Computed values

Compound, Space group, Theory, Average volume per atom [A^3/atom]
RbZnAlBr6, P312, DFT (PBEsol), 32